Formula & Space group & System & Functional & Remark & Result \\
\hline
zinc blende AlAs & F-43m & (H_i + V_As) complex, charge 0, atom: As with 4 Al at 2.47 to 2.53 Å, 3.8 Å from the defect & r2SCAN meta-GGA & the vacancy's electrons may be shared out unevenly & ground-state partial charge on arsenic from Bader analysis -1.95 e; defect-induced change in the Bader charge on arsenic 0.04 e \\
amorphous gallium zinc oxide with an atomic Ga:Zn ratio of 1:5 & - & O atom (neighbours Ga at 1.87 Å (which has 4 O), Zn at 1.89 Å (3 O), Zn at 1.99 Å (4 O), Zn at 2.37 Å (4 O); 2.66 Å from the defect) at an O vacancy (charge +2; the missing O was bonded to 1 Ga and 2 Zn; nearest metals Zn at 2.2 Å, Zn at 2.3 Å, Ga at 2.7 Å, Ga at 3.1 Å and Zn at 3.3 Å), 1 eV smearing, energy calibration from the experimental ZnO peak position & r2SCAN with a full core hole & such values missed their lab check; a learned potential made the glass; includes a lasting rearrangement of the glass & oxygen K-edge XAS onset (0.25 Mb cross-section threshold) 532.20 eV; spectral centroid E_c of the oxygen K-edge absorption in the range 528 to 548 eV 538.85 eV; oxygen K-edge absorption peak energy (1st of 2 peaks) 534.6 eV; hν at the 2nd of 2 O K-edge absorption maxima 542.4 eV \\
sapphire (Al2O3) & - & (V_O + C_Al) complex, spin magnetic moments of 0 and 1 μB in charge states +1 and 0, respectively, metastable in charge state 0 & HISS & one charge is never the lowest (negative U); such barriers missed their lab check, and real ones can be far lower & Marcus electron-capture barrier, q = +1 0.77 eV; classical thermal barrier for hole capture from the 1D configuration-coordinate model, starting charge state 0 2.10 eV; Marcus hole-capture barrier, q = 0 1.99 eV \\
amorphous indium zinc oxide with an atomic In:Zn ratio of 1:1 & - & O atom (bonded to 3 In and 1 Zn; 3.75 Å from the defect) at interstitial H (charge -1; as a hydroxyl; nearest metals Zn at 2.5 Å, Zn at 2.5 Å, In at 2.6 Å, In at 2.9 Å and In at 3.1 Å) & HSE06 on r2SCAN geometries & such values missed their lab check; a learned potential made the glass; it may ionize in a larger cell; metals trap two of the electrons, and in HSE06 such forms are almost never as stable as charge +1; includes a lasting rearrangement of the glass & NQCC C_Q for ¹⁷O -3.35 MHz \\